DFT results

We ran PET-OMat-S (machine-learned potential) on MgCuAsBr (space group #123) (remark: without LO-TO splitting) and found that its top optical phonon is 254 cm-1.